r²SCAN+rVV10 gives tetrakis(ethylmethylamido)hafnium adsorbed on amorphous SiO2 with 4.1 OH per nm² (1.45 nm² cell) (remark: not checked against measurements; one patch of a glass that a learned potential made; the slab has a lower form) a non-dissociative adsorption energy (negative if bound) of -1.44 eV.
optB88-vdW//r²SCAN+rVV10 predicts that MoCl5 adsorbed on a full inhibitor layer of methanethiol (bound by MeSH → CH3S* + ½ H2; 8.1 per nm²) on clean (110) surface of tungsten (1.48 nm² surface unit cell) (remark: not checked against measurements; the adsorbed precursor is ionized, so this holds only at about one per cell) has a non-dissociative adsorption energy (negative if bound) of -2.09 eV.